Calculations on In4AlAs5 (Imm2, #44) with DFT (r2SCAN) yield a hole effective mass (harmonic mean over directions) of 0.090 m₀. Calculations on Na2SrGeBr6 (R3, #146) (on the lattice of Na2SrSnBr6) with hybrid DFT (HSE06) yield a lowest Γ-point phonon frequency excluding acoustic modes (imaginary reported as negative) of 43.46 cm-1. With DFT (PBEsol), we obtain for Ta2C (R-3m, #166) (remark: doubtful: the cell is unstable against strain in DFT) an elastic stiffness constant C11 of 360.8 GPa, an elastic stiffness constant C12 of 186.6 GPa, an elastic stiffness constant C13 of 200.8 GPa, an elastic stiffness constant C33 of 381.4 GPa and an elastic stiffness constant C44 of -72.65 GPa. Calculations on Si2GeSn (R-3m, #166) with hybrid DFT (HSE06) (remark: doubtful) yield a theoretical min. direct gap of 0.355 eV. With hybrid DFT (HSE06), we obtain for IrPdGe (P-62m, #189) an average DOS within approximately ±0.2 eV of the Fermi level of 0.451 states/eV per atom. Calculations on Y3Rh2Ag (P4/mmm, #123) (-1.5% biaxial strain in the (001) plane) with hybrid DFT (HSE06) (remark: doubtful) yield an average DOS within approximately ±0.2 eV of the Fermi level of 0.635 states/eV per atom and a strain energy per atom of 4.972 meV per atom. Calculations on HfCuAl (P4/nmm, #129) with r2SCAN+SOC yield a theoretical bandgap energy of 0.00 eV. With WC, we obtain for RuIr3 (Pmmm, #47) an average DOS within approximately ±0.2 eV of the Fermi level of 0.953 states/eV per atom and a mean magnitude of the group velocity on the Fermi surface of 5.418 10⁵ m/s. Calculations on InAl2As3 (I-4m2, #119) with DFT (r2SCAN) (remark: without LO-TO splitting) yield a highest Γ-point phonon frequency of 378 cm-1. Calculations on GaAlBAs3 (Imm2, #44) with DFT-LDA yield a theoretical bandgap energy of 0.65 eV. With HSE06+D3(BJ), we obtain for ZrSn2S4Se2 (P3m1, #156) (at 3 GPa) a theoretical min. direct gap of 1.700 eV. With PET-OMat-S (machine-learned potential), we obtain for Sc2S2Te (P-3m1, #164) (remark: without LO-TO splitting) a highest Γ-point phonon frequency of 300 cm-1. Calculations on BeCd3S4 (P-43m, #215) (+1% biaxial strain in the (001) plane) with r2SCAN+D3(BJ)-ATM yield a theoretical min. direct gap of 2.179 eV. Calculations on Y2Se3 (C2/m, #12) (+3% biaxial strain in the (001) plane) with mBJ yield a theoretical min. direct gap of 2.239 eV. With hybrid DFT (HSE06), we obtain for Pt2B (P4/mmm, #123) an average DOS within approximately ±0.4 eV of the Fermi level of 0.225 states/eV per atom, a Hill shear modulus of 81.61 GPa, a Young's modulus (Voigt–Reuss–Hill average) of 223.2 GPa, a max. Γ phonon freq. (computed cell) of 279.9 cm-1 and a Poisson's ratio (Voigt–Reuss–Hill average) of 0.367. Calculations on ScZr2Si (I-4m2) (on the lattice of ScZr2Al) with hybrid DFT (HSE06) (remark: without LO-TO splitting) yield a highest Γ-point phonon frequency of 250 cm-1. Calculations on ScInS2 (P63/mmc, #194) with N12 yield a total (electronic + ionic) dielectric constant of 50.7. Calculations on K2Ag2ThS4 (C2/m, #12) (-0.8% uniaxial strain along [100]) with DFT (PBEsol) yield a strain energy per atom of 0.366 meV per atom and an axial stress under uniaxial loading (tensile positive) of -0.600 GPa. Calculations on TaPd2Zn (Fmmm, #69) with DFT (r2SCAN) yield a ρ of 12.68 g/cm³, a mean distance to the closest neighbouring atom of 2.759 Å and an average distance d_avg from Ta to the 12 nearest atoms of 2.771 Å. With vdW-DF2, we obtain for CaAg3Al2 (Cmmm) a cell volume per atom of 21.5 Å3/atom. With DFT (PBEsol), we obtain for SrSn2As2 (R-3m, #166) (remark: without LO-TO splitting) a highest Γ-point phonon frequency of 188 cm-1. Calculations on Pb2MgSnTe4 (R3m, #160) (-2% biaxial strain in the (11-20) plane) with CHGNet 0.3.0 (machine-learned potential) yield a strain energy per atom of 1.714 meV per atom and an avg. in-plane stress (+ = tension) of -0.459 GPa. With PBEsol+DMFT, we obtain for FeSi-type CoSi (-1.2% uniaxial strain along [110]) a largest local d moment surviving at long times in the paramagnet of 0.060 μB, a max. d-shell μ_inst of 1.312 μB and a quasiparticle mass enhancement 1/Z of 1.272. With hybrid DFT (HSE06), we obtain for BaCu2O2 (I41/amd, #141) a theoretical min. direct gap of 2.605 eV. With DFT (r2SCAN), we obtain for Co2RuSi2 (I4/mmm, #139) a cell volume per atom of 12.1 Å3/atom. Calculations on AlInN2 (P-4m2, #115) (+3% uniaxial strain along [100]) with DFT (PBEsol) (remark: without LO-TO splitting) yield a highest Γ-point phonon frequency of 624 cm-1. Calculations on Fe3SnAl2 (P4/mmm, #123) with vdW-DF-cx (remark: doubtful: the cell isn't fully relaxed) yield a cell volume per atom of 12.8 Å3/atom. Calculations on InGa2BP3Sb (Amm2, #38) with PET-OMat-S (machine-learned potential) yield a ΔE_f of -0.14 eV per atom. With DFT (r2SCAN), we obtain for MgZnO2 (P4/nmm, #129) (at 3 GPa) a cell volume per atom of 9.4 Å3/atom. Calculations on HfZrTiS6 (P3m1, #156) (-0.75% uniaxial strain along [11-20]) with r2SCAN+D3(BJ) yield a lowest Γ-point phonon frequency excluding acoustic modes (imaginary reported as negative) of 23.17 cm-1. Calculations on PdNiSn4 (P4/mmm, #123) with DFT (r2SCAN) (remark: without LO-TO splitting) yield a highest Γ-point phonon frequency of 170 cm-1. Calculations on Ga4NAs2Bi (I-42m) with DFT (PBEsol) yield a bulk elastic modulus of 76 GPa.